Computed values

[rev-vdW-DF2] atomic O adsorbed on Ru(0001) precovered with 2.9 tmm per nm², 1.02 nm² cell, tmm: trimethylenemethane (remark: this method missed its lab check on clean surfaces): energy of formation from H2O(g) and H2(g) = -0.46 eV, shift in adsorption energy vs. the clean surface (positive if weaker) = 0.17 eV